NiIn2 (Cmcm) / r2SCAN meta-GGA / formation energy per atom: -0.2 eV atom⁻¹
LaAgO2 (R-3m) / r2SCAN meta-GGA / formation energy per atom: -2.4 eV atom⁻¹
ZnGa2GeN4 (I-4) / HSE06 hybrid DFT / formation energy per atom: -0.4 eV atom⁻¹
Dy5Pd2Pb (I4/mcm) / r2SCAN meta-GGA / formation energy per atom: -0.7 eV atom⁻¹
HoScBr2Cl4 (F222) / r2SCAN+rVV10 / formation energy per atom: -2.4 eV atom⁻¹
DyMgCoNi3 (R3m) / r2SCAN meta-GGA / formation energy per atom: -0.3 eV atom⁻¹
LiSrAsS4 (I-4) / r2SCAN+rVV10 / formation energy per atom: -1.1 eV atom⁻¹
BaAu2SnS4 (I222) / r2SCAN+rVV10 / formation energy per atom: -0.9 eV atom⁻¹
CdZnSiS4 (I-4) / DFT (PBEsol) / formation energy per atom: -0.7 eV atom⁻¹
Heusler Ni2TaGa / r2SCAN meta-GGA / formation energy per atom: -0.4 eV atom⁻¹
CaCuBi (P63/mmc) / r2SCAN+rVV10 / formation energy per atom: -0.6 eV atom⁻¹
Zn2As2S (P2221) / r2SCAN+rVV10 / formation energy per atom: -0.4 eV atom⁻¹